Computed values

AgCdBi intermetallic in No. 12, on the lattice of AgZnBi by HSE06 hybrid DFT → computed band-gap energy 0.00 eV